crystal; case; theory; remark; log10(net TOF / s⁻¹) at 150 °C, without competing reactions; log10(net TOF / s⁻¹) at 250 °C, without competing reactions; log10(net TOF / s⁻¹) at 350 °C, without competing reactions
a-SiO₂ (4.1 OH/nm²); "reaction Ru(tmm)(CO)3 → Ru(tmm)(CO)2* + CO (Ru(tmm)(CO)3 = tricarbonyl(trimethylenemethane)ruthenium) at a full inhibitor layer of butyltrihydroxysilane (bound by Si(nBu)(OH)3 + H* → SiC4H11O2* + H2O; 2.8 per nm²), 1.45 nm² periodic slab, gas held at 10 Pa"; transition-state theory on HSE06-D3(BJ)//r2SCAN+rVV10; "not checked against measurements; from a constrained structure, not a true saddle; one patch of a glass that a learned potential made; the final products' energy is unknown; the slab has a lower form; with estimated vibrations"; -35.1; -28.7; -24.4